First-principles data

HISS gives the (010) face of Ca5As4P4 [C2/m, No. 12] (film thickness 6.0 Å) an ionization potential of 3.8 eV.
DFT (r2SCAN) gives a neutral As interstitial in BaSbAsO6 [P312] (27-atom cell, from the pure elements) a formation energy of 4.3 eV.
PBEsol+DMFT gives a neutral oxygen vacancy defect (VO) (site 1 of 3) in ferrous sulphate [Pmn21, No. 31] (calculated in a cell of 24 atoms) (remark: not the ground state) a largest lasting moment of a d shell in the paramagnet of 3.886 μB and a largest instantaneous moment of a d shell of 3.901 μB.
MACE-MPA-0 (machine-learned potential) predicts that IrNiAg5 [Cm, No. 8] has a shear modulus (Hill average) of 37.66 GPa, a Young's modulus (Hill average) of 101.9 GPa, a highest zone-centre vibration of the computed cell of 171.3 cm⁻¹, a Poisson's ratio (Hill average) of 0.353, a longitudinal speed of sound in a polycrystal of 3.799 km/s and a transverse speed of sound in a polycrystal of 1.810 km/s.
hybrid DFT (HSE06) gives BaUSi2O8 [Cmcm, No. 63] (remark: doubtful: it includes the strain energy of another functional's geometry) a formation energy of -3.2 eV per atom.
r2SCAN+D3(BJ)-ATM predicts that Sc3Pd2Ge4 [C2/m, No. 12] has a density of states within about 0.4 eV of the Fermi level of 0.367 states/eV per atom.
SOGGA predicts that Fe10SnPb [C2/m, No. 12] (remark: doubtful: it includes the strain energy of another functional's geometry) has an energy of mixing from Fe5Sn and Fe5Pb in the Cmmm structure of 3.024 meV/atom.
DFT (r2SCAN) gives the (001) face of SrGeSe3 [C2/m, No. 12] (film thickness 14.1 Å) an ionization potential of 5.2 eV.